Cd6TeSSe4 (space group Cm); MACE-MPA-0 (machine-learned potential); GH 13.57 GPa; Hill-averaged Young's modulus 36.55 GPa; Γ-point frequency of the computational cell's topmost phonon branch 242.7 cm-1; E_mix (ref. Cd₃SSe₂ and Cd₃TeSe₂, both Cmc21) 1.939 meV per atom; Poisson's ratio (Hill) 0.346; vL (polycrystal) 3.333 km/s
strontium hafnium titanium oxide (Sr₂HfTiO₆) (space group P4/mmm); GGA-PBEsol; formation energy per atom -3.29 eV atom⁻¹
lithium gold phosphide (Li₂AuP) (space group P6₃/mmc), (0001) slab, film thickness 11.7 Å; PET-OMat-S (machine-learned potential); E_surf 0.39 J m⁻²
indium aluminum phosphide (InAlP₂) (space group P4̄m2), Cd_Al center, sublattice concentration 1/8; LAK (remark: doubtful: it includes the strain energy of another functional's geometry); substitution energy E_sub 1.99 eV
HfGe₂TiO₈ (space group I4̄); GGA-PBE; formation energy per atom -2.37 eV atom⁻¹
Nb2Mo2S3Se2Te3 (space group Pm); HSE; theoretical electronic band gap 0.00 eV
strontium palladium oxide (Sr₂PdO₃) (space group Immm), neutral V_O center (next to 2 Pd), 30-atom supercell; optB86b-vdW (remark: doubtful); theoretical largest energy gap near the Fermi level 0.474 eV
Pd2GeSi (space group P4mm), Ga substituting for Ge, 1 in 8; GGA-PBEsol; near-Fermi-level density of states (DOS, window half-width ≈ 0.4 eV) 0.214 states/eV per atom
Ta₂AsP (space group Imm2), (100) slab, film thickness 5.0 Å; GGA-PBEsol; near-Fermi-level density of states (DOS, window half-width ≈ 0.2 eV) 0.693 states/eV per atom
low cristobalite (SiO₂), (001) slab, film thickness 10.7 Å; HSE; ionization potential (IP) 9.34 eV; vs measured: SiO2 (amorphous): ionisation energy 9.4 eV
V2WGe6 (space group C222), (001) surface, 19.9 Å film; GGA-PBE; mean nearest-neighbour distance 2.564 Å; extent of the slab's atomic coordinates along the surface normal 18.17 Å; smallest interatomic separation 2.458 Å
Ti₄TaNb₂Al₉ intermetallic (space group Pmmm); LDA; near-Fermi-level density of states (DOS, window half-width ≈ 0.4 eV) 0.622 states/eV per atom